DFT results

compound, symmetry, system, functional, remark, result
WAl5, P6322, "Ti substituting for Al (site 1 of 3), 1 in 40", r2SCAN+SOC, -, DOS within ~0.4 eV of EF 0.220 states/eV per atom
Sc2Ge2Se5, Cm, "(010) surface, 10.9 Å film", r2SCAN+SOC, doubtful: it includes the strain energy of another functional's geometry, E_surf 0.22 J m-2
Co3Ge2Si2, #8, -, LDA, doubtful: it includes the strain energy of another functional's geometry, mixing energy relative to Co3Ge4 and Co3Si4 in the C2/m structure 13.33 meV/atom
HgSTe4Zn4, #160, "(11-20) surface plane, 6.4 Å film", LDA, doubtful: it includes the strain energy of another functional's geometry, E_surf 0.39 J m-2
BeO6V2, #5, "neutral O vacancy (site 1 of 3), 36-atom cell", HSE06, -, computed widest gap in the density of states around EF 2.367 eV; computed HOMO-LUMO energy gap ΔEHL 2.367 eV; total spin magnetic moment of the cell 2 Bohr magnetons
PdTaTe2, #14, "atomically thin sheet, 2 layers", vdW-DF3-opt2, doubtful, DOS within ~0.2 eV of EF 0.463 states/eV per atom
MoNbS8Sn2, #25, "neutral S vacancy (next to 1 Nb and 2 Sn), 24-atom cell, from the pure elements", r2SCAN+rVV10, -, formation enthalpy 0.28 eV
Te4V, #125, -, r2SCAN, -, DOS within ~0.2 eV of EF 0.162 states/eV per atom; spin polarisation near the Fermi level 34.28 %; maximum site-projected spin moment 1.791 Bohr magnetons
CaAl2Si2, P63/mmc, "neutral Ca vacancy, 30-atom cell", HSE06, -, DOS within ~0.4 eV of EF 0.205 states/eV per atom
PbSnTa4Ti2, #5, -, PBEsol, -, mean atomic volume 18.2 Å3/atom
ScInGaAl2N5, C2221, -, r2SCAN, doubtful, hole eff. mass (directional harmonic avg.) 2.025 m0
Cl6FeFr2Na, #225, "(110) surface plane, 14.6 Å film", r2SCAN, -, total magnetic moment per atom 0.50 μB/atom